{"compound": "MgCd4S2Se3", "space_group": "Cm", "system": "neutral S vacancy (next to 4 Cd), 30-atom cell, from the pure elements", "method": "vdW-DF3-opt1", "remark": "doubtful: it includes the strain energy of another functional's geometry", "energy of formation [eV]": 3.0}
{"compound": "Ca2Rh2In7Sn", "space_group": "P1, No. 1", "system": "near configuration", "method": "HSE06", "remark": "doubtful: it includes the strain energy of another functional's geometry", "defect–defect interaction energy (negative if attractive) [eV]": 0.273}
{"compound": "Pb2CdSe3", "space_group": "Immm, No. 71", "method": "DSH+SOC", "calculated electronic band gap [eV]": 0.6}
{"compound": "HfNbNiGe2", "space_group": "C2/m, No. 12", "method": "PET-OMat-S (machine-learned potential)", "bulk elastic modulus [GPa]": 163}
{"compound": "K2NaBi", "space_group": "P63/mmc", "method": "PET-OMAD-S (machine-learned potential)", "Voigt–Reuss–Hill shear modulus [GPa]": 8.60, "Young's modulus (Voigt–Reuss–Hill average) [GPa]": 21.06, "elastic stiffness constant C11 [GPa]": 27.54, "elastic stiffness constant C12 [GPa]": 8.13, "elastic stiffness constant C13 [GPa]": 5.44, "elastic stiffness constant C33 [GPa]": 22.62}
{"compound": "Pt2Ni3Al5", "space_group": "P4/mmm", "system": "(101) surface, 5.8 Å film", "method": "r²SCAN+rVV10", "work function [eV]": 4.3}
{"compound": "ScRhGa5", "space_group": "P4/mmm", "system": "neutral Ga vacancy (12-fold site), 28-atom cell", "method": "HSE03", "density of states within about 0.4 eV of the Fermi energy [states/eV per atom]": 0.288}
{"compound": "Zn3Sb2", "space_group": "P-1", "system": "(100) surface, 16.9 Å film", "method": "HSE06", "remark": "doubtful: it includes the strain energy of another functional's geometry", "γ_surf [J/m2]": 0.3}
{"compound": "VCr3", "space_group": "P4/mmm, No. 123", "system": "neutral O at an interstitial site, 32-atom supercell, V-rich conditions", "method": "LDA", "remark": "doubtful: it includes the strain energy of another functional's geometry", "energy of formation [eV]": -2.1}
{"compound": "Ba2PtSi", "space_group": "Amm2", "system": "Cs substituting for Ba (next to 6 Ba, 3 Pt and 4 Si), 1 in 16", "method": "r²SCAN+SOC", "remark": "doubtful: it includes the strain energy of another functional's geometry", "substitution energy [eV]": 1.1}
{"compound": "CaMnCl4", "space_group": "P2/m, No. 10", "system": "free-standing 2D crystal, 2-layer stack", "method": "LDA", "ionization energy [eV]": 6.8}
{"compound": "Si6C5Ge", "space_group": "P-4m2, No. 115", "system": "neutral C antisite on the Si site (site 1 of 3), periodic cell with 48 atoms", "method": "rSCAN", "remark": "doubtful: the cells may differ in a second way, such as a distortion that only some of them made, so their differences needn't come from the stated change", "density of states within about 0.4 eV of the Fermi energy [states/eV per atom]": 0.085}